Calculated properties

PtCu₂Y₂SrBa₂O₁₀ (C2/m) / HSE06 hybrid DFT / calculated electronic band gap 3.5 eV
Al₂CS (R3̄m), element: Al / r2SCAN-L / average ²⁷Al isotropic shielding 489 ppm / spread of aluminum-27 magnetic shielding constants over Al sites 26 ppm